First-principles data

According to r²SCAN+D4, SbTe$_5$ [C2, No. 5] has a heat of formation of -0.03 eV per atom.

Measurements on BaSnO3 (Pm-3m) find a band gap of 3.0 eV. According to an optimally tuned hybrid with spin-orbit coupling, cubic barium tin oxide [Pm-3m, No. 221] has a calculated band gap of 3.27 eV.

According to HSE, Ag$_2$CuSbS$_4$ [I-42m, No. 121] has a calculated lowest direct bandgap of 0.69 eV and a calculated E$_{gap}$ with SO coupling of 0.67 eV.

According to HSEsol, Sr$_3$PtO$_4$ [Pmma, No. 51] has a volume per atom of 15.4 Å^3/atom.